## TlAuSe [Cmcm]
vdW-DF-cx results
total magnetic moment per atom: 0.00 Bohr magnetons per atom

## monoclinic Ag5Fe3Ga2S10 [Pm, No. 6]
r2SCAN results
total magnetic moment per atom: 0.00 Bohr magnetons per atom

## CrBrCl2 [C2/m]
r2SCAN+U+rVV10 results
remark: the magnetic order is undecided
total magnetic moment per atom: 0.75 Bohr magnetons per atom

## monoclinic Mn2NH2 [C2/m, No. 12]
r2SCAN results
total magnetic moment per atom: 0.00 Bohr magnetons per atom